Simulation summary

We ran RPBE on P trapped at a vacancy in Ni (space group Fm-3m) (ferromagnetic, vacancies in equilibrium, under 1 bar of P2, if no compound forms) (remark: not checked against measurements; beyond the dilute limit, so only a formal value) and found that its log10 of the solubility in P atoms per host atom (100 °C) is 16.1, its log10 of the solubility in P atoms per host atom (400 °C) is 7.2 and its log10 of the solubility in P atoms per host atom (800 °C) is 3.2.
We ran RPBE on rescaled r2SCAN geometries on Pᵢ in Mo₃Si (trimolybdenum silicide) (space group Pm3̄n, no. 223) (in equilibrium with P2 at 1 bar, compound phases excluded) (remark: not checked against measurements) and found that its log10 of the solubility in P atoms per host atom (100 °C) is -63.4, its log10 of the solubility in P atoms per host atom (400 °C) is -37.0 and its log10 of the solubility in P atoms per host atom (800 °C) is -24.6.
We ran r²SCAN on interstitial P in ZrN (space group Fm-3m) (P takes a site of N and pushes that atom out, under 1 bar of P2, if no compound forms) (remark: not checked against measurements) and found that its log10 of the solubility in P atoms per host atom (100 °C) is -69.1, its log10 of the solubility in P atoms per host atom (400 °C) is -40.3 and its log10 of the solubility in P atoms per host atom (800 °C) is -26.9.